Computed values

non-crystalline SiO₂ with free OH at an areal density of 1.4 nm⁻², etch step (*O)3SiF + HCl(g) → (*O)2SiClF + *OH (HCl breaking the Si-O back bond), at the Si that starts bonded to F at 1.58, O at 1.62, O at 1.64 and O at 1.66 Å, whose 1.66 Å bond breaks, 1.45 nm² cell
functional: transition-state theory on r2SCAN+rVV10
remark: this method missed its lab check on barriers; one patch of a glass that a learned potential made; one site of one small amorphous model; the surface is metastable, as it has a lower form
decadic logarithm of the barrier-crossing frequency per vacant site in s⁻¹ from the gas at 1 Torr and 25 °C: -6.7
decadic logarithm of the barrier-crossing frequency per vacant site in s⁻¹ from the gas at 1 Torr and 250 °C: -2.9
decadic logarithm of the barrier-crossing frequency per vacant site in s⁻¹ from the gas at 1 Torr and 600 °C: -0.8
log₁₀ of the surface reaction rate constant k (s⁻¹) from the adsorbed state at 25 °C: -2.2
log₁₀ of the surface reaction rate constant k (s⁻¹) from the adsorbed state at 250 °C: 3.7
log₁₀ of the surface reaction rate constant k (s⁻¹) from the adsorbed state at 600 °C: 6.7